Calculated properties

1. VSiC₂ (P3m1): DFT-r2SCAN formation energy -0.09 eV/atom
2. carbon diselenide (P6₃/mmc): rev-vdW-DF2 formation energy 1.52 eV/atom
3. CAsF₅N₂OTe₂ (P2₁/c): r²SCAN+D3(BJ) formation energy -1.07 eV/atom
4. LaPdO₄ (P1̄): optB88-vdW (remark: doubtful: it includes the strain energy of another functional's geometry) formation energy -1.80 eV/atom
5. Sr₄Mg₅La (P4/mmm): SOGGA formation energy -0.05 eV/atom
6. In₄NAsBi₂ (P3m1): PET-OMat-S (machine-learned potential) formation energy 0.21 eV/atom
7. Nb5C4N (R-3m): DFT-HSE06 formation energy -0.77 eV/atom
8. Mg₂PbZnSe₄ (Pm): DFT-r2SCAN formation energy -0.99 eV/atom
9. RuCo₂Ni (Cm): DFT-PBEsol formation energy 0.13 eV/atom
10. Ba₂TeSe₂ (I4/mmm): DFT-r2SCAN formation energy -1.87 eV/atom
11. zirconium monogermanide (P6₃/mmc), started as NiAs type: SOGGA formation energy -0.62 eV/atom
12. PtHg₇ (Fm3̄m): DFT-PBEsol formation energy 0.13 eV/atom